Calculated properties

At the harmonic transition-state theory on optB88-vdW//rev-vdW-DF2 level, the reaction of adsorbed Zn(C2H5) with adsorbed PtF6 to form adsorbed Zn(C2H5)F and PtF5 on Pt(111) (remark: the same calculation in rev-vdW-DF2 missed its lab check on barriers; the path may rise further; only an estimate, as no saddle converged; further bonds break past the saddle) shows a log10 of the reverse rate coefficient in s⁻¹ per surface site at 300 °C, for unit coverages of the reacting species of 7.1.
At the r2SCAN-D4//ωB97X-D3(BJ) level, the gas-phase dissociative electron attachment e⁻ + Sc(NH2)(NEtMe)2 → Sc(NEtMe)2 + NH2⁻ (remark: not checked against measurements) shows a thermochemical reaction threshold ΔE(0 K) of 3.60 eV.
According to optB88-vdW on rev-vdW-DF2 geometries, an ordered monolayer of the sulfonic acid C10H5F17O3S (R-SO3H → RSO3* + ½ H2, R = 1H,1H,2H,2H-perfluorodecyl) on clean copper (100) surface (remark: this kind of calculation missed its lab check) has an optimal packing density among 2.25, 2.63 and 3.16 (lowest energy per molecule) of 2.63 molecules/nm².
According to ωB97X-D3(BJ), the reactant complex of the gas-phase ligand exchange Sc(C2H5)Cl2 + Zn(C2H5)2 → Sc(C2H5)2Cl + Zn(C2H5)Cl (singlet) has a Zn-Cl bond distance (bond that forms during the reaction) of 2.72 Å and a bond order (Mayer) of the Zn–Cl bond formed on going from reactants to products of 0.17.
According to ωB97X-D3(BJ), the gas-phase transition structure for abstraction by H from IrH(PF3)4, forming Ir(PF3)4 and H2 (doublet path) has an imaginary frequency magnitude of 561 1/cm, a Hirshfeld charge of the first reactant fragment of -0.01 e and a net spin population on the first reactant fragment of 0.20.
According to HISS, W_i in zinc-blende GaAs (net spin 1 μB at charge +1 and 0 μB at charge 0) (remark: such values missed their lab check) has a vertical luminescence energy for conduction-band electron capture, initial defect charge +1 of 0.37 eV, a vertical photoionization energy for electron emission from charge state 0 of 0.74 eV, a vertical photoluminescence energy for hole capture at charge 0 of 0.98 eV and an optical ionization energy (vertical) for hole detrapping from charge +1 of 1.35 eV.
At the DD-PBE0 on HSE06 geometries level, N_O–H_i in bixbyite Y2O3 (charge +1, spin 1/2, about C1 symmetry, nucleus: Y with 5 O at 2.19 to 2.29 Å, 1 H at 2.43 Å and 1 N at 2.44 Å, 2.44 Å from the atom with the most spin) (remark: this charge is never the stable one; the isotropic part lacks core polarization) shows an isotropic HFCC of ⁸⁹Y of -20.2 MHz and an A_dip(⁸⁹Y) (A∥ = A_iso + 2A_dip) of -7.92 MHz.
According to rev-vdW-DF2, an adsorbed Nb monomer on the p(2×2) buckled-dimer phase of clean Ge(100) (unreacted with the surface) (remark: the same calculation in r2SCAN+rVV10 missed its lab check; may include a change of the surface itself; the program warned about an electronic state) has an adatom binding energy Eb, free-atom reference (positive = bound) of 6.12 eV.
According to rev-vdW-DF2, the reaction Ru(acac)2(CO)2* + O* → Ru(CH3C(O)CHC(CH2)O)(acac)(CO)2* + OH* on Ru(10-11) (acac: acetylacetonate) has a d(C–H) at the transition state for the bond being cleaved of 1.51 Å, a length of the forming H-O bond in the transition state of 1.18 Å, a rigid-slab imaginary frequency at the first-order saddle point, given as a positive number of 1177 1/cm, a Bader charge on the adsorbate in the transition state (net) of -2.46 e and a ZPVE correction to the forward barrier height of -0.10 eV.
According to r2SCAN with half a core hole, an O atom (neighbours Zn at 1.88 Å (which has 4 O), Ga at 1.88 Å (4 O), Ga at 1.90 Å (5 O); 2.03 Å from the defect) at an O vacancy (charge +2; the missing O was bonded to 1 In, 2 Ga and 1 Zn; nearest metals Ga at 1.9 Å, Zn at 2.2 Å, In at 2.3 Å, Ga at 2.4 Å and Ga at 3.5 Å) in In-Ga-Zn oxide (amorphous, 1:4:1 metal atomic ratio) (1 eV broadening, energy scale calibrated to ZnO's measured peak) (remark: such values missed their lab check; a learned potential made the glass; includes a lasting rearrangement of the glass) has a X-ray absorption onset E_onset at the O K edge (0.25 Mb criterion) of 532.66 eV, a centre of gravity of the oxygen K-edge X-ray absorption spectrum over 528–548 eV of 539.09 eV, an O K-edge NEXAFS peak position (1st of 4) of 534.9 eV, an O K-edge XAS peak position (peak 2 of 4) of 538.5 eV, an energy of the 3rd of 4 absorption maxima at the oxygen K edge of 540.8 eV and an O K-edge NEXAFS peak position (4th of 4) of 542.6 eV.
According to RPBE//rev-vdW-DF2, HfI4* + H* → HfI3* + HI* on the Si-terminated HfSi(210) surface (b < c < a) has an E_act vs. separately adsorbed reactants of 1.88 eV.
At the r2SCAN on HSE06 geometries level, Mg_Hf–W_Hf in m-HfO2 (charge -2, spin 1, about C1 symmetry, nucleus: O with 1 W at 1.96 Å, 1 Hf at 1.99 Å and 1 Mg at 2.17 Å, 1.96 Å from the atom with the most spin) shows a ¹⁷O quadrupolar coupling constant CQ of -2.51 MHz and a site spin magnetisation (Voronoi-cell integration) of 0.069 electrons.
According to harmonic transition-state theory on r2SCAN+rVV10//rev-vdW-DF2, the reaction Ir(C2H4)2(acac)* → Ir(C2H4)2* + acac* on Ir(211) precovered with 1.6 acac per nm² (1.82 nm² cell, acac: acetylacetonate) (remark: the same calculation in rev-vdW-DF2 missed its lab check on clean surfaces' barriers; the layer has a lower arrangement that the search missed; the layer rearranges into a higher form than its reference, and a lower one may exist; the search may have missed a lower arrangement of the layer; DFT didn't follow the whole path; may be too fast, as any rise to the separated fragments isn't counted) has a log10 k_fwd (s⁻¹) at 200 °C of 10.2, a log10 k_fwd (s⁻¹) at 300 °C of 10.3, a log10 k_fwd (s⁻¹) at 400 °C of 10.4 and a log10(reaction probability per collision from the gas) at 300 °C, site blocking by the layer ignored of 0.0.
At the optB88-vdW on rev-vdW-DF2 geometries level, an ordered monolayer of the sulfonic acid C18H38O3S (R-SO3H → RSO3* + ½ H2, R = octadecyl) on adsorbate-free RuAl(110) (remark: this kind of calculation missed its lab check; r2SCAN+rVV10's magnetism here may be an artefact) shows an energetically most favourable coverage on a per-molecule basis, of 3.19 and 3.99 of 3.99 molecules/nm².
At the r²SCAN level, molybdenum on Al sites in the Al3Sc(111) / N-terminated WC-type TaN(0001) coincidence interface (substituting on the most open Al site, one solute atom per 0.87 nm², matched at 1:4 surface cells, rotated by 0°, TaN strained by -1.6% and -1.6%) (remark: not checked against measurements; an idealized interface, with no sites tried inside the TaN; a lower, rearranged form isn't counted) shows an energy of the segregated solute minus that of the solute on a substitutional site in bulk Al3Sc of -0.22 eV.
According to r2SCAN+rVV10, a Pca2_1 ZrO2 (011) slab in vacuum (8 cation layers) (polar axis c, at -1.5% biaxial strain, bare) (remark: not checked against measurements; it may have no barrier to the lower form; only metastable) has an average bond length d_avg in cation layer 1 counted from the face on the positive side of the polarization of 2.041 Å, an average bond length d_avg in cation layer 2 counted from the face on the positive side of the polarization of 2.121 Å, an average bond length d_avg in cation layer 3 counted from the face on the positive side of the polarization of 2.128 Å, an average bond length d_avg in cation layer 4 counted from the face on the positive side of the polarization of 2.131 Å, an average bond length d_avg in cation layer 5 counted from the face on the positive side of the polarization of 2.123 Å and an average bond length d_avg in cation layer 6 counted from the face on the positive side of the polarization of 2.128 Å.